DFT results

DFT-LDA run on SnPbTi2O6 (space group I4mm) (remark: doubtful: it includes the strain energy of another functional's geometry) finished: mixing energy relative to PbTiO3 and SnTiO3 in the P4mm structure = -0.183 meV/atom